DFT results

| formula | symmetry | case | theory | E_form [eV per atom] | experimental value |
|---|---|---|---|---|---|
| TiRhCu4 | F-43m, #216 | - | PBEsol | -0.18 | - |
| chalcopyrite CuInSe2 | - | - | r²SCAN | -0.56 | formation enthalpy = -200 kJ/mol, or -0.52 eV/atom |
| MgCoPtSi2 | Amm2, #38 | 2/2 superlattice | PBEsol | -0.51 | - |
| L11 PtAg | R-3m | - | r²SCAN | -0.07 | - |